Computed values

- La3Ni8Au (space group No. 8), neutral La vacancy (VLa) (next to 4 La and 12 Ni), 36-atom simulation cell, with respect to the elemental phases: PET-OMat-S (machine-learned potential) defect formation energy 1.36 eV
- Cd3Zn3S5Se (space group No. 1), neutral Se interstitial (Se_i), 24-atom simulation cell, with respect to the elemental phases: LDA (remark: doubtful: it includes the strain energy of another functional's geometry) defect formation energy 1.23 eV
- Ba2ScTiO6 (space group No. 225), neutral interstitial H atom (H_i), 30-atom simulation cell, with respect to the elemental phases: HSE06 (remark: doubtful: it includes the strain energy of another functional's geometry) defect formation energy -2.45 eV
- AuAg (space group P-3m1), neutral Au-on-Ag antisite, 36-atom cell, Au-rich: PET-OMat-S (machine-learned potential) defect formation energy -0.16 eV
- CrRu2Co (space group No. 123), neutral Ru-on-Co antisite (RuCo), 32-atom simulation cell, with respect to the elemental phases: SevenNet-0 (machine-learned potential) (remark: doubtful: it relaxed to a cell whose proportions differ from the given one's by over 8%) defect formation energy -0.03 eV
- Cd3HgZn2Te6 (space group No. 6), neutral Zn vacancy (VZn) (site 2 of 2), 24-atom simulation cell, with respect to the elemental phases: PBEsol defect formation energy 2.10 eV
- LaTiSb2 (space group P4/nmm), neutral Ti vacancy, 32-atom cell, from the pure elements: r2SCAN+SOC (remark: doubtful: it includes the strain energy of another functional's geometry) defect formation energy 1.27 eV
- Cu3AsTe4 (space group No. 121), neutral As vacancy (VAs), 32-atom simulation cell, with respect to the elemental phases: SevenNet-l3i5 (machine-learned potential) defect formation energy 1.27 eV
- KVS2O8 (space group No. 148), neutral O vacancy (Vac_O) (4-fold site), 36-atom simulation cell, with respect to the elemental phases: PBEsol defect formation energy 2.61 eV
- aluminium nitride (space group No. 160), neutral Al vacancy (VAl) (site 1 of 5), in the nitrogen-rich limit, using a cell of 70 atoms: HSE06 defect formation energy 6.92 eV
- HfNiAuAl (space group No. 164), neutral Au vacancy (VAu), 32-atom simulation cell, with respect to the elemental phases: HSE06 (remark: doubtful: it includes the strain energy of another functional's geometry) defect formation energy 1.88 eV
- LaPdZnGe2 (space group I-4m2), neutral La-on-Pd antisite, 25-atom cell, from the pure elements: r²SCAN defect formation energy 3.18 eV
- MnFeAl12 (space group No. 38), neutral Al vacancy (VAl) (next to 9 Al and 2 Mn), 28-atom simulation cell, with respect to the elemental phases: BEEF-vdW (remark: doubtful: it includes the strain energy of another functional's geometry) defect formation energy 1.89 eV
- Sr2CoCuP2 (space group No. 187), neutral Sr vacancy (VSr), 24-atom simulation cell, with respect to the elemental phases: PET-OMat-S (machine-learned potential) defect formation energy 3.01 eV
- TiNbCAs (space group No. 164), neutral Nb-on-As antisite (NbAs), 32-atom simulation cell, with respect to the elemental phases: PBEsol defect formation energy 3.91 eV
- AgCuNiSn (space group No. 166), neutral Ni vacancy (VNi), 32-atom simulation cell, with respect to the elemental phases: LDA (remark: doubtful: it includes the strain energy of another functional's geometry) defect formation energy 0.19 eV
- Ga5Al2As4Sb3 (space group No. 1), neutral Sb-on-Ga antisite (SbGa) (site 5 of 5), 42-atom simulation cell, with respect to the elemental phases: r2SCAN+D3(BJ) (remark: doubtful: it includes the strain energy of another functional's geometry) defect formation energy 2.10 eV
- MoFeRhNi (space group I-4m2), neutral Fe vacancy, 36-atom cell, from the pure elements: r²SCAN defect formation energy 1.63 eV
- Nb3Te5 (space group No. 1), neutral Nb vacancy (VNb) (site 2 of 6), in the tellurium-rich limit, using a cell of 32 atoms: r²SCAN defect formation energy -1.69 eV
- Be2Cd2Zn3S7 (space group No. 8), neutral Be vacancy (VBe) (site 1 of 2), 42-atom simulation cell, with respect to the elemental phases: SevenNet-l3i5 (machine-learned potential) defect formation energy 3.89 eV
- Ca4Au3Sb (space group No. 139), neutral Au vacancy (VAu) (14-fold site), 32-atom simulation cell, with respect to the elemental phases: r²SCAN defect formation energy 1.00 eV
- V8Zn (space group No. 139), neutral vanadium vacancy (Vac_V) (next to 12 V and 2 Zn), in the zinc-rich limit, using a cell of 27 atoms: r²SCAN defect formation energy 2.65 eV
- lutetium orthoaluminate (space group No. 74), neutral interstitial Li atom (Li_i), 40-atom simulation cell, with respect to the elemental phases: MACE-MPA-0 (machine-learned potential) defect formation energy 2.89 eV
- Sc6PdSi2 (space group P31m), neutral Sc vacancy (11-fold site), 27-atom cell, from the pure elements: PET-OMAD-S (machine-learned potential) defect formation energy 2.31 eV
- YbCuAl2 (space group C2/m), neutral Cu vacancy (site 2 of 2), 36-atom cell, from the pure elements: HSE06 (remark: doubtful: it includes the strain energy of another functional's geometry) defect formation energy 0.91 eV
- CdZn3Sn2O8 (space group R-3m), neutral Cd-on-Sn antisite, 28-atom cell, from the pure elements: r²SCAN defect formation energy 4.24 eV
- Sr3Ag8In3 (space group C2/m), neutral Ag vacancy (6-fold site), 28-atom cell, from the pure elements: HSE06 (remark: doubtful: it includes the strain energy of another functional's geometry) defect formation energy 0.41 eV
- YScO2 (space group No. 166), neutral O interstitial (O_i), 28-atom simulation cell, with respect to the elemental phases: LDA (remark: doubtful: it includes the strain energy of another functional's geometry) defect formation energy -6.29 eV
- BaO2 (space group Cmce), neutral Ba vacancy (site 1 of 2), 24-atom cell, O-rich: PBEsol defect formation energy 0.86 eV
- In4Al4PAs7 (space group No. 160), neutral In vacancy (VIn) (site 4 of 4), 48-atom simulation cell, with respect to the elemental phases: PBEsol (remark: doubtful) defect formation energy 2.84 eV
- USAs (space group P4/nmm), neutral As-on-S antisite, 24-atom cell, from the pure elements: PET-OMat-S (machine-learned potential) defect formation energy 1.34 eV
- Ti4InSbN2 (space group No. 187), neutral N interstitial (N_i), 32-atom simulation cell, with respect to the elemental phases: r2SCAN+D3(BJ) defect formation energy -0.01 eV